Computed values

| Formula | Symmetry | Case | Theory | Remark | Result |
|---|---|---|---|---|---|
| gas-phase dissociative ionization e⁻ + Te(NH2)(OtBu) → Te(OtBu)⁺ + NH2 + 2 e⁻ | - | - | B2GP-PLYP-D3(BJ)//ωB97X-D3(BJ) | not checked against measurements | thermochemical threshold E_th(0 K) 10.19 eV |
| InP (F-43m) with Ga on 1.56% of the In sites (3.1×10²⁰ cm⁻³) | - | periodic array of neutral dopants, at the undoped r2SCAN+rVV10 lattice | r2SCAN | not checked against measurements | ⟨Δa/a⟩ expected on full cell relaxation -0.116 %; dopant-induced linear strain normalized to dopant density -3.78 Å³; calculated change in E_g due only to the lattice strain from the dopants 0.020 eV |
| Sn cluster of 3 atoms on β-Si3N4(10-10) carrying 4.5 NH2/nm² and 4.5 NH/nm² | - | lowest-energy geometry found, no chemical reaction with the support | rev-vdW-DF2 | the same calculation in r2SCAN+rVV10 missed its lab check; may include a change of the surface itself | −E_form per atom of the adsorbed cluster, relative to isolated adatoms (positive = stable) 0.92 eV; binding energy of one atom to the rest of the adsorbed cluster, relative to an isolated adatom (positive if bound) 1.23 eV |
| the reaction SiH2Cl2* → SiH2Cl* + Cl* on Co/Si-terminated CoSi(100) precovered with 3.2 Me-amd per nm² | - | 1.56 nm² cell, Me-amd: N,N'-dimethylacetamidinate | r²SCAN+rVV10//rev-vdW-DF2 | the same calculation in rev-vdW-DF2 missed its lab check on clean surfaces' barriers; the layer rearranges into a lower form than its reference; the layer has a lower arrangement that the search missed; the slab's lower magnetic state isn't used | E_a,rev (from separately adsorbed products) 1.27 eV |
| amorphous SiO2 of ordinary density, built by bond switching | - | one NO molecule, at one cell's bottleneck, in a ring of 7 Si and 7 O atoms, centred 2.33 Å from the nearest atom of the undisturbed glass, closest contact N to O 2.56 Å | r²SCAN+rVV10 | not checked against measurements; the glass is a bond-switching model; the search can miss sites where the gas takes an electron or reacts | permeation activation energy E_P (maximum along the most favorable pathway through the glass, measured from the free gas) 0.37 eV; diffusion barrier (highest point on the lowest-barrier path through the glass, relative to the lowest-energy site) 0.73 eV; ZPE correction to the permeation barrier 0.05 eV |
| rhombohedral MoS2 | - | barium at the molybdenum position | r²SCAN+rVV10 | the spin is unsure; this charge state isn't settled | Ba local moment for q = 0 (PAW sphere) 0.02 Bohr magnetons |
| monoclinic ZrO2 | P2_1/c | chlorine–calcium defect pair (Cl_O–Ca_Zr), charge -2, spin 1/2, on the O site with 3 Zr at a mean 2.09 Å, about C1 symmetry, nucleus: Zr with 6 O at 2.05 to 2.29 Å and 1 Cl at 2.47 Å, with the most spin | PBEsol on HSE06 geometries | not checked against measurements | C_Q(⁹¹Zr) 29.6 MHz |
| NiAl | Pm-3m | Mn-C pair (Mn on Al's site and C off-centre on a vacant Ni site), CsCl type structure, 108-site supercell | RPBE on rescaled r²SCAN geometries | not checked against measurements; the lone C has another site of nearly the same energy; may include binding to the vacancy beside C; only an order of magnitude, with no vibrational entropy | log10 of the equilibrium association constant K = [XY]/([X][Y]) in dilute solution at 100 °C (pair and free-solute concentrations per host atom) 10.1; log10 of the equilibrium association constant K = [XY]/([X][Y]) in dilute solution at 400 °C (pair and free-solute concentrations per host atom) 6.0 |
| pristine cobalt (0001) substrate | - | Cl atom (bonded to Mo, and to 3 Co of the surface) of intact adsorbed MoOCl4, θ = 1.19 nm⁻² | RPBE ΔSCF on r²SCAN+rVV10 geometries | not checked against measurements; at best metastable, as a reacted form is lower | BE(Cl 2p3/2) + Φ(adsorbate-free surface) − BE(Cl 2p3/2, Cl bonded to Mo in MoOCl4 gas) -2.07 eV |
| an extra Ir atom in amorphous HfAl2O5 | - | charge +2, Fermi level at mid-gap, mean over cells' lowest sites | HSE06 on r²SCAN geometries | not checked against measurements; a learned potential made the glass; the glass settled further in some cells | solution energy referenced to the isolated Ir atom -3.68 eV |
| Mg/Zr co-substituted wurtzite-type AlN with cation fractions x_Mg = 25% and x_Zr = 25% and the dopants fully segregated to every second cation plane normal to [0001] | - | Al24Mg12Zr12N48 cell at its equilibrium lattice parameters | LDA | the same calculation in r2SCAN+rVV10 missed its lab check | optical dielectric constant normal to the c-axis 5.88; ion-clamped dielectric constant parallel to c 6.09 |
| amorphous mixed oxide of indium, gallium and zinc in the atomic proportions 1:3:6 | - | O atom (bonded to 2 In and 2 Zn; 3.15 Å from the defect) at interstitial H (charge +1; as a hydroxyl; nearest metals Zn at 2.3 Å, Ga at 2.5 Å, Ga at 2.6 Å, Zn at 2.7 Å and Ga at 3.1 Å) | r2SCAN | not checked against measurements; a learned potential made the glass; without the cell's charged background, about 0.2 eV higher per unit of positive charge; with the core hole its sign may differ | initial-state oxygen 1s core-electron binding energy minus its mean value in the film without defects -0.15 eV; change in the atom's initial-state O 1s binding energy on introducing the defect 0.12 eV |
| ordered Hf0.5Zr0.5O2 | Pc | titanium–lanthanum defect pair (Ti_Hf–La_Zr), ordered alloy, lowest-energy configuration for each charge state | HSE06 | the pair may not be bound; the supercell may bias an open shell's anisotropy; not checked against measurements | ΔE_f (q = -3, E_F = E_VBM) at a hydrostatic volume change ΔV/V_0 = -1.5% 358 meV; ΔE_f (q = -3, E_F = E_VBM) at a hydrostatic volume change ΔV/V_0 = +1.5% -334 meV; E_form(ε_biax = -2%) − E_form(ε_biax = 0), (001) plane, q = -3, E_F = E_V 506 meV; E_form(ε_biax = +2%) − E_form(ε_biax = 0), (001) plane, q = -3, E_F = E_V -495 meV; ΔE_f (q = -3, E_F = E_VBM) at -1% strain under uniaxial stress along [100] 13 meV; ΔE_f (q = -3, E_F = E_VBM) at +1% strain under uniaxial stress along [100] -16 meV |
| Pd2Si (palladium silicide) | P-62m | B bound to the Pd vacancy, symmetry-distinct Pd site of lowest energy, 2 B–Si and 4 B–Pd contacts | r2SCAN | not checked against measurements; a site further from the vacancy may bind it more | vacancy trapping energy of interstitial boron neglecting zero-point energy (positive when trapping is favorable) -0.05 eV; E_b of interstitial B to the vacancy (with ZPE, E_b > 0 for attraction) -0.05 eV |
| gas-phase reaction between Zn(C2H5)2 and atomic O yielding Zn(C2H4)(C2H5) and OH by abstraction | - | - | ωB97M-V//ωB97X-D3(BJ) | - | ΔH_rxn at 298 K -41.0 kJ mol⁻¹; reaction free energy ΔG at 100 °C and 1 bar -50.5 kJ mol⁻¹; reaction free energy ΔG at 200 °C and 1 bar -53.3 kJ mol⁻¹; reaction free energy ΔG at 300 °C and 1 bar -56.4 kJ mol⁻¹; reaction free energy ΔG at 400 °C and 1 bar -59.5 kJ mol⁻¹ |
| pristine palladium (111) substrate | - | Cl atom (in Cl3Si; bonded to Si, and to Pd of the surface) of reacted SiCl4 (split into Cl3Si (on Pd) and Cl (on Pd)), θ = 0.95 nm⁻² | r²SCAN on r²SCAN+rVV10 geometries | other products may be lower | ground-state Bader charge of Cl -0.63 e; Bader charge on Cl in the core-hole state, including the charge of the hole -0.05 e; ΔN_Bader of the adsorbate (core-hole state minus ground state, overestimates charge transfer) 0.62 |
| Os | P6_3/mmc | freestanding (0001) thin film (t = 0.65 nm), slab of 3 atomic layers, ordered H adlayer (7.7 atoms/nm²) on the top surface, 300 K, transport along [11-20] | PBEsol + non-self-consistent spin-orbit coupling on rescaled r²SCAN geometries | not checked against measurements | ballistic conductance per unit width 9.64 G₀/nm; Sharvin conductance per unit cross section G_Sh/A 1.16 ×10¹⁵ S/m²; ballistic conductance per unit area relative to bulk 1.03; σ/σ_bulk in the constant relaxation time approximation with τ = τ_bulk 0.737; ballistic conductance relative to the clean film along the same crystal direction 0.795 |
| amorphous Ga-Zn-O with Ga:Zn = 1:5 | - | O atom (neighbours Zn at 1.95 Å (which has 4 O), Zn at 1.96 Å (3 O), Zn at 2.00 Å (3 O), Zn at 2.02 Å (4 O); 2.86 Å from the defect) at an O vacancy holding one H (charge 0; as H on metal; the missing O was bonded to 5 Zn; nearest metals Zn at 2.0 Å, Zn at 2.2 Å, Zn at 2.2 Å, Zn at 2.4 Å and Zn at 2.5 Å) | LAK on r²SCAN geometries | a learned potential made the glass; it may ionize in a larger cell; this form is never the stable one in HSE06 | s-projected atomic spin population (PAW sphere) 0.009 electrons; spin-up minus spin-down p occupancy of the atom's PAW sphere 0.030 electrons |
| interstitial H near SiO2 on Si-strained Si0.75Ge0.25(001) | - | host a-SiO2, depth from interface 1: 0.6 Å, bonded neighbors: 1 Si at q = +1, 1 Si at q = -1 | HSE06 | one site in one model; includes a wider rearrangement of the stack; its rebonding leaves an atom further out short of a bond; this method missed its lab check | spacing of the (q/q−1) and (q+1/q) charge transition levels, U_eff = ε(q/q−1) − ε(q+1/q), at q = 0 0.32 eV |
| zinc-blende GaAs | F-43m | silicon–gallium defect pair (Si_As–Ga_As), most stable geometry for each charge state | HSE06 | the spin is unsure | relaxation volume in charge state +1 with the Fermi level at the valence band maximum 9.6 Å³; relaxation volume for q = +1, E_F at the CBM 28.4 Å³; lowest (most negative or least positive) strain derivative of the formation energy among defect orientations, (001) biaxial tension, charge state +1, Fermi level at the valence band maximum -63 meV/%; max. slope of formation energy vs. (001) biaxial tensile strain across orientational variants of the defect, q = +1, E_F = VBM -24 meV/%; strain sensitivity of the defect formation energy under [110] uniaxial tensile stress, signed minimum over orientations (q = +1, Fermi level at VBM) -40 meV/%; formation energy change per unit tensile strain under [110] uniaxial stress, highest value over orientations, q = +1, E_F at the valence band maximum 14 meV/% |
| vacuum-separated Hf0.5Zr0.5O2 (001) slab containing 6 cation planes and constructed from the non-centrosymmetric orthorhombic structure (space group Pca2_1) | - | polarization along c, alternating Hf and Zr planes, 1×2 surface cell, 2 × (OH⁻ on +P, H⁺ on −P), 1 Ba on Hf sites and 1 O vacancy per 53 Å² cell, dopants in the surface cation layer on the −P side | PBEsol on r²SCAN+rVV10 geometries | not checked against measurements | ΔE_sol per Ba, B1 BaO → m-HfO2 -2.066 eV per Ba |
| 1T-HfS2 | - | selenium at the sulfur position, each chemical potential set to the energy per atom of the pure element | r²SCAN+rVV10 with HSE06 band edges | not checked against measurements | energy of defect formation with the Fermi level at the gap centre 0.41 eV; favored charge state for the Fermi level at the gap center 0.00 e |
| zinc-blende CdTe | - | lead at the cadmium position | r²SCAN+rVV10 with HSE06 band edges | a further charge may be stable; a charge may not be stable | highest stable defect charge state 2 e |
| Si | Fd-3m | V on Si's site at the coherent twin boundary on (111), charge +1 | PBEsol on r²SCAN geometries | not checked against measurements; the charge may not stay on the guest; the cell has no gap, so the charge may not stay on the guest | E_seg at the site nearest the fault plane, negative for binding 0.030 eV; E_seg at the most stable site near the fault, negative for binding 0.000 eV |